With HSE06, we obtain for an O vacancy near the amorphous SiO$_{2}$/β-Ga$_{2}$O$_{3}$($\bar{2}$01) interface (1.0 Å into β-Ga$_{2}$O$_{3}$ from interface 1, site bonded to 3 Ga) (remark: one site in one model; a metastable level; this method missed its lab check; includes rebonding) a vertical level above valence band of β-Ga2O3 (charge +2 to +1) of 4.39 eV, an E$_{relax}$ after vertical transition (+2 → +1) of 1.76 eV, a vertical level above valence band of β-Ga2O3 (charge +1 to +2) of 0.60 eV, an E$_{relax}$ after vertical transition (+1 → +2) of 2.03 eV and a total mass-weighted displacement, +2/+1 of 12.1 amu^½ Å.